Simulation summary

| compound | space group | system | functional | remark | result |
|---|---|---|---|---|---|
| CuHf2Bi3 | P-4m2, tetragonal | - | HSE03 | - | D(E) averaged from about 0.4 eV below to about 0.4 eV above EF 0.458 states/eV per atom |
| Lu2Ir2O7 | Fd-3m | - | HSE | doubtful: the cell isn't fully relaxed | D(E) averaged from about 0.4 eV below to about 0.4 eV above EF 0.326 states/eV per atom |
| BaPtGaSn2 | I4mm, tetragonal | - | rMS-RPBEl | - | D(E) averaged from about 0.4 eV below to about 0.4 eV above EF 0.368 states/eV per atom |
| Ta4SiSe8 | F-43m | - | DFT-LDA | - | D(E) averaged from about 0.4 eV below to about 0.4 eV above EF 0.600 states/eV per atom |
| LiCa2RuO6 | P21/c, monoclinic | - | GGA-PBEsol | - | D(E) averaged from about 0.4 eV below to about 0.4 eV above EF 0.455 states/eV per atom; spin polarisation in the vicinity of the Fermi level 34.53 %; largest on-site spin moment 0.475 μ_B |
| TiTaCu2Ge4 | P4mm, tetragonal | neutral Ta vacancy defect, cell size N_atoms = 32 | r2SCAN+D3(BJ)-ATM+SOC | - | D(E) averaged from about 0.4 eV below to about 0.4 eV above EF 0.355 states/eV per atom |
| Ba2Au4ZnGe3 | P-4m2, tetragonal | - | r2SCAN+SOC | - | D(E) averaged from about 0.4 eV below to about 0.4 eV above EF 0.410 states/eV per atom |
| ZrFe4Al8 | I4/mmm | neutral Fe-on-Al antisite (12-fold site), 26-atom cell | HISS | - | D(E) averaged from about 0.4 eV below to about 0.4 eV above EF 0.276 states/eV per atom; spin polarisation in the vicinity of the Fermi level -16.17 %; net spin magnetization integrated over the cell 20.28 μ_B; largest on-site spin moment 2.995 μ_B |
| ZrSn3Se8 | P2/m | In substituting for Sn (site 1 of 2), 1 in 9 | HISS | - | D(E) averaged from about 0.4 eV below to about 0.4 eV above EF 0.374 states/eV per atom |
| SrLaRu2Si2 | P4mm, tetragonal | neutral Ru on the La site, cell size N_atoms = 24 | BEEF-vdW | - | D(E) averaged from about 0.4 eV below to about 0.4 eV above EF 0.746 states/eV per atom |
| Ag5Cu4 | P31m, trigonal | neutral Ag vacancy defect (next to 6 Ag and 6 Cu), cell size N_atoms = 27 | HSE | - | D(E) averaged from about 0.4 eV below to about 0.4 eV above EF 0.240 states/eV per atom |
| Y3Pd2Zn | P-3m1 | neutral Y vacancy (next to 7 Pd, 6 Y and 1 Zn), 36-atom cell | r²SCAN | - | D(E) averaged from about 0.4 eV below to about 0.4 eV above EF 0.644 states/eV per atom |
| TiMoC | R3m, rhombohedral | Cr substituting for Mo (site 2 of 2), 1 of 8 replaced | r²SCAN | - | D(E) averaged from about 0.4 eV below to about 0.4 eV above EF 0.709 states/eV per atom |
| CaMgIn | P4/nmm, tetragonal | - | HSE | - | D(E) averaged from about 0.4 eV below to about 0.4 eV above EF 0.387 states/eV per atom |
| MnNiSn | F-43m, cubic | Al substituting for Ni, 1 of 8 replaced | BLYP | doubtful | D(E) averaged from about 0.4 eV below to about 0.4 eV above EF 0.456 states/eV per atom |
| Mn2Rh3Sb | P-3m1, trigonal | Cu substituting for Mn, 1 of 12 replaced | rMS-RPBEl | - | D(E) averaged from about 0.4 eV below to about 0.4 eV above EF 0.417 states/eV per atom; spin polarisation in the vicinity of the Fermi level 20.24 %; net spin magnetization integrated over the cell 53.4 μ_B; largest on-site spin moment 3.925 μ_B |
| Mo7Ni | Im-3m, cubic | Pt substituting for Ni, 1 of 4 replaced | DFT-LDA | - | D(E) averaged from about 0.4 eV below to about 0.4 eV above EF 0.918 states/eV per atom |
| HfPd2In | P4/mmm | Mg substituting for In, under +1.6% of biaxial strain in the (001) plane (on the ordered crystal's own axes), 1 in 8 | rev-vdW-DF2 | - | D(E) averaged from about 0.4 eV below to about 0.4 eV above EF 0.552 states/eV per atom |
| NbMo2Pt | P42/mmc | - | optPBE-vdW | - | D(E) averaged from about 0.4 eV below to about 0.4 eV above EF 1.135 states/eV per atom |
| Ti3FeN | Cmcm, orthorhombic | - | r²SCAN | - | D(E) averaged from about 0.4 eV below to about 0.4 eV above EF 0.650 states/eV per atom |
| Sc4PdIn3 | P4/mmm, tetragonal | W substituting for Sc (12-fold site), 25% W doping | GGA-PBEsol | - | D(E) averaged from about 0.4 eV below to about 0.4 eV above EF 0.997 states/eV per atom |
| Ag4Al3 | I4mm, tetragonal | Ni substituting for Al (site 3 of 3), 1 of 15 replaced | r²SCAN | doubtful | D(E) averaged from about 0.4 eV below to about 0.4 eV above EF 0.289 states/eV per atom |
| YCoGa | P31m, trigonal | Hg substituting for Ga, 1 of 9 replaced | HSE | doubtful: the cells may differ in a second way, such as a distortion that only some of them made, so their differences needn't come from the stated change | D(E) averaged from about 0.4 eV below to about 0.4 eV above EF 0.528 states/eV per atom |
| MgTi2Pd4Zn | R-3m | neutral Pd vacancy (14-fold site), 32-atom cell | HSE | - | D(E) averaged from about 0.4 eV below to about 0.4 eV above EF 0.579 states/eV per atom |